formula, symmetry, functional, relative energy E_rel (reference: R-3m ordering) [meV/atom]
ordered Mg0.5Zn0.5Se, P4/mmm, AM05, -6.038